Calculated properties

| formula | system | theory | remark | adsorption energy of the intact molecule, negative when bound [eV] |
|---|---|---|---|---|
| a-HfO<sub>2</sub> (6.7 OH/nm²) | MoO2Cl2 adsorbed on a full inhibitor layer of bis(dimethylamino)dimethylsilane (bound by SiMe2(NMe2)2 + H* → SiC4H12N* + C2H7N; 1.7 per nm²), less one molecule per cell,, surface cell area 1.19 nm² | optB88-vdW//r2SCAN+rVV10 | not checked against measurements; includes a rearrangement of the surface; one patch of a glass that a learned potential made | -1.50 |
| clean (110) facet of Mo | AlCl3 adsorbed on a full inhibitor layer of (dimethylamino)trimethylsilane (bound by SiMe3(NMe2) → SiC5H14N* + ½ H2; 2.0 per nm²), surface cell area 1.54 nm² | r2SCAN+rVV10 | not checked against measurements; the inhibitors move aside, over an unknown barrier | -2.28 |
| bare Ru(0001) | dimethylbis(methylcyclopentadienyl)hafnium adsorbed on a full inhibitor layer of butanethiol (bound by BuSH → C4H9S* + ½ H2; 5.7 per nm²), 1.57 nm² cell | rev-vdW-DF2//r2SCAN+rVV10 | not checked against measurements | -0.51 |
| hydroxylated m-ZrO<sub>2</sub>(-111) with 4.5 bridging OH/nm² | tetrakis(dimethylamido)zirconium adsorbed on a full inhibitor layer of butanethiol (bound by BuSH + OH* → C4H9S* + H2O; 3.0 per nm²), surface cell area 1.33 nm² | r2SCAN+rVV10 | not checked against measurements | -1.08 |
| clean (100)-oriented TiN surface | bis(ethylcyclopentadienyl)ruthenium adsorbed on a full inhibitor layer of octylphosphonic acid (bound by OctPO3H2 → PC8H18O3* + ½ H2; 5.0 per nm²), less one molecule per cell,, surface cell area 1.78 nm² | optB88-vdW//r2SCAN+rVV10 | not checked against measurements; its electronic state is in doubt | -0.74 |
| methylated amorphous SiO<sub>2</sub> with 2.8 Si-CH<sub>3</sub>/nm² and 1.4 OH/nm² (model of SiOCH) | bis(hexafluoroacetylacetonato)copper adsorbed, surface cell area 2.90 nm² | rev-vdW-DF2//r2SCAN+rVV10 | not checked against measurements; one patch of a glass that a learned potential made; the slab may have a lower form | -0.99 |
| native oxide of molybdenum, modeled as amorphous MoO<sub>3</sub> with 4.1 OH per nm² | (1-ethyl-1,4-cyclohexadiene)(ethylbenzene)ruthenium adsorbed, surface cell area 1.46 nm² | optB88-vdW//r2SCAN+rVV10 | not checked against measurements; one patch of a glass that a learned potential made | -2.38 |
| bare Cu(111) | HfCl4 adsorbed on a full inhibitor layer of octylphosphonic acid (bound by OctPO3H2 → PC8H18O3* + ½ H2; 5.4 per nm²), 1.48 nm² cell | rev-vdW-DF2//r2SCAN+rVV10 | not checked against measurements | -0.28 |